Within r2SCAN+rVV10, Zn2Al3 [P-3m1, #164] is found to have an electronic density of states near the Fermi level (within about 0.4 eV) of 0.334 states/eV per atom.
Within r²SCAN, an Al-for-C substitution in Sn2Si5C [Pm, #6] (1 in 4) is found to have an electronic density of states near the Fermi level (within about 0.4 eV) of 0.159 states/eV per atom.
Within r²SCAN, a Ge-for-Ga substitution in Mo2Ga2C [P6_3/mmc, #194] (1 in 16) is found to have an electronic density of states near the Fermi level (within about 0.4 eV) of 0.390 states/eV per atom.
Within HSE, a Sb-for-Te substitution (4-fold site) in Cr4VTe8 [P-3m1, #164] (1 in 16) is found to have an electronic density of states near the Fermi level (within about 0.4 eV) of 0.264 states/eV per atom, a spin polarization near EF of 37.47 %, a total spin moment ms of the cell of 27.58 Bohr magnetons and a maximum spin magnetic moment on a single atom of 3.381 Bohr magnetons.
Within OFR2, a Bi-for-Si substitution in beta-zirconium monosilicide (1 in 12) is found to have an electronic density of states near the Fermi level (within about 0.4 eV) of 0.415 states/eV per atom.
Within GGA-PBEsol, a neutral Si antisite on the Au site (next to 3 Au) in Ba2Au3Si [Pmm2, #25] (24-atom cell) is found to have an electronic density of states near the Fermi level (within about 0.4 eV) of 0.555 states/eV per atom.
A neutral missing As atom (site 3 of 3) in Ca2NbNi3As4 [P-4m2, #115] (30-atom cell) was studied in HSE, where its electronic density of states near the Fermi level (within about 0.4 eV) equals 0.397 states/eV per atom.
A neutral Bi antisite on the Se site in ScBiSe [P4/nmm, #129] (24-atom cell) was studied in r²SCAN, where its electronic density of states near the Fermi level (within about 0.4 eV) equals 0.466 states/eV per atom.
Au3Ag [Pmm2, #25] was studied in WC, where its electronic density of states near the Fermi level (within about 0.4 eV) equals 0.271 states/eV per atom.
Ti8MoSi3C3 [Cm, #8] (middle pair) was studied in LDA, where its electronic density of states near the Fermi level (within about 0.4 eV) equals 0.559 states/eV per atom.
A Cr-for-Fe substitution in ScFeGe [P4/nmm, #129] (1 in 8) was studied in r²SCAN, where its electronic density of states near the Fermi level (within about 0.4 eV) equals 0.595 states/eV per atom, its spin polarization near EF equals -15.84 %, its total spin moment ms of the cell equals 23.1 Bohr magnetons and its maximum spin magnetic moment on a single atom equals 2.900 Bohr magnetons.
AgCu3 [C2/m] was studied in vdW-DF, where its electronic density of states near the Fermi level (within about 0.4 eV) equals 0.296 states/eV per atom.
Within GGA-PBEsol, a neutral Sn vacancy in Cu2ZnSnSeTe3 [Cm] (32-atom cell) is found to have an electronic density of states near the Fermi level (within about 0.4 eV) of 0.444 states/eV per atom.
An As-for-Sb substitution (site 2 of 3) in Y6Sb5Se [C2/m, #12] (1 in 15) was studied in HSE, where its electronic density of states near the Fermi level (within about 0.4 eV) equals 0.183 states/eV per atom.
Hf4CuS8 [I-4m2, #119] was studied in AM05, where its electronic density of states near the Fermi level (within about 0.4 eV) equals 0.290 states/eV per atom.
An Al-for-Sn substitution in TiSnS4 [Pnc2, #30] (1 in 4) was studied in r²SCAN, where its electronic density of states near the Fermi level (within about 0.4 eV) equals 0.355 states/eV per atom.
Within HISS, a Li-for-Cu substitution (7-fold site) in SrCu3Ge2 [P6_3/mmc, #194] (1 in 18) is found to have an electronic density of states near the Fermi level (within about 0.4 eV) of 0.320 states/eV per atom.
Within HSE, a neutral Au antisite on the Ni site in HfNi4Au [F-43m, #216] (24-atom cell) is found to have an electronic density of states near the Fermi level (within about 0.4 eV) of 0.420 states/eV per atom.
A Sc-for-Mo substitution in Ba2MoCrO6 [Fm-3m, #225] (1 in 4) was studied in r²SCAN, where its electronic density of states near the Fermi level (within about 0.4 eV) equals 0.106 states/eV per atom, its spin polarization near EF equals -74.13 %, its total spin moment ms of the cell equals 11 Bohr magnetons and its maximum spin magnetic moment on a single atom equals 2.457 Bohr magnetons.
Within r²SCAN, a Co-for-Ir substitution in SrIrNi [Imma, #74] (1 in 12) is found to have an electronic density of states near the Fermi level (within about 0.4 eV) of 0.691 states/eV per atom, a spin polarization near EF of -23.70 %, a total spin moment ms of the cell of 5.618 Bohr magnetons and a maximum spin magnetic moment on a single atom of 1.890 Bohr magnetons.
Within WC, TiAu2 [I4/mmm, #139] is found to have an electronic density of states near the Fermi level (within about 0.4 eV) of 0.693 states/eV per atom, a spin polarization near EF of 24.52 % and a maximum spin magnetic moment on a single atom of 0.280 Bohr magnetons.
TiMo3 [Fm-3m, #225] was studied in r²SCAN, where its electronic density of states near the Fermi level (within about 0.4 eV) equals 0.798 states/eV per atom and its mixing energy relative to Mo and Ti in the Im-3m structure equals -141.2 meV/atom.
Ti6Ga2C [P-62m, #189] was studied in GGA-PBEsol, where its electronic density of states near the Fermi level (within about 0.4 eV) equals 0.927 states/eV per atom.
Within r2SCAN+SOC, Ca2PtGe2 [C2/m, #12] is found to have an electronic density of states near the Fermi level (within about 0.4 eV) of 0.390 states/eV per atom.